Q: What does hybrid DFT (HSE06) give for TbBiO3 (terbium bismuth oxide) (R3c) (remark: 4f levels left out)?
A: The calculated smallest direct gap is 4.71 eV and the calculated SOC-corrected band gap is 4.16 eV.